{"compound": "AgBr4LiZn", "space_group": "I-4, tetragonal", "method": "HSE06", "computed band gap [eV]": 4.06}
{"compound": "Al2SSe3Tl2", "space_group": "P3m1, trigonal", "method": "HSEsol", "remark": "doubtful: the gap is so narrow that the bands may be crossed or inverted", "computed band gap [eV]": 0.09}
{"compound": "O2W", "space_group": "Fm-3m, cubic", "system": "at a pressure of 5 GPa", "method": "PBEsol", "elastic constant C44 [GPa]": 84.81, "Poisson's ratio (Hill average)": 0.446}
{"compound": "Br3IPt2", "space_group": "P1, triclinic", "system": "biaxial ε∥ = -1%, (001) plane", "method": "PBEsol", "remark": "doubtful", "static dielectric constant": 9.7}
{"compound": "Ga4SeS3", "space_group": "Cm", "method": "HSE06+D3(BJ)", "volume [Å³/atom]": 21.6}
{"compound": "AsMnOSc", "space_group": "P4/nmm, tetragonal", "system": "biaxial ε∥ = +1%, (001) plane", "method": "PBEsol", "magnetic moment [μB/atom]": 0.39}
{"compound": "RuSi2Ti2", "space_group": "C2/m, monoclinic", "method": "TM", "density of states within about 0.4 eV of the Fermi level [states/eV per atom]": 0.697}
{"compound": "Ba2CrO4", "space_group": "I4/mmm, tetragonal", "method": "r2SCAN", "formation energy [eV/atom]": -2.70}
{"compound": "Lu2SeSi", "space_group": "P4/mmm, tetragonal", "method": "LDA", "density of states within about 0.2 eV of the Fermi level [states/eV per atom]": 0.204, "mean Fermi velocity [10⁵ m/s]": 5.952}
{"compound": "CuHfTa", "space_group": "P4/mmm, tetragonal", "method": "PBEsol", "volume [Å³/atom]": 17.0}
{"compound": "Co2ZnPb", "space_group": "Immm", "method": "vdW-DF", "computed band gap [eV]": 0.00}
{"compound": "HfZrCo4", "space_group": "F-43m", "method": "PBEsol", "formation energy [eV/atom]": -0.38}
{"compound": "CCsNO", "space_group": "R3m, rhombohedral", "method": "SevenNet-0 (machine-learned potential)", "remark": "without LO-TO splitting", "highest zone-center phonon [cm-1]": 2139}
{"compound": "Al2AsGa2N3", "space_group": "Cmm2, orthorhombic", "method": "HSE06", "computed smallest direct gap [eV]": 0.381}
{"compound": "AsSc2Te", "space_group": "C2/m, monoclinic", "method": "PET-MAD-S 1.6 (machine-learned potential)", "volume [Å³/atom]": 22.9}
{"compound": "half-Heusler AsIrTi", "system": "biaxial ε∥ = -0.5%, (001) plane", "method": "PET-OMAD-S+D3(BJ) (machine-learned potential)", "volume [Å³/atom]": 16.4}
{"compound": "PPdSr", "space_group": "I4_1md, tetragonal", "system": "[100] axis strained uniaxially by -1%", "method": "PBEsol", "lowest optical phonon at the zone centre (negative if imaginary) [cm⁻¹]": 103.2}
{"compound": "BaCdPt4", "space_group": "F-43m, cubic", "system": "biaxial ε∥ = +2%, (001) plane", "method": "PBEsol", "lowest optical phonon at the zone centre (negative if imaginary) [cm⁻¹]": 55.59}
{"compound": "Ir5Pt3", "space_group": "P4/mmm, tetragonal", "system": "at a pressure of 7.5 GPa", "method": "optB88-vdW", "density of states within about 0.2 eV of the Fermi level [states/eV per atom]": 1.316}
{"compound": "CdLa2N2", "space_group": "I4/mmm", "method": "PBEsol", "formation energy [eV/atom]": -1.00}
{"compound": "C6Si5W", "space_group": "P3m1, trigonal", "method": "LDA", "volume [Å³/atom]": 10.6}
{"compound": "Ag6AlIn", "space_group": "P-6m2, hexagonal", "method": "PBEsol", "remark": "without LO-TO splitting", "highest zone-center phonon [cm-1]": 197}
{"compound": "F2GeSr2Te2", "space_group": "P-4m2, tetragonal", "method": "PBEsol+SOC", "computed band gap [eV]": 0.80}
{"compound": "AuH2Li", "space_group": "R-3m, rhombohedral", "system": "[11-20] axis strained uniaxially by -1%", "method": "HSE06", "remark": "without LO-TO splitting", "highest zone-center phonon [cm-1]": 2038}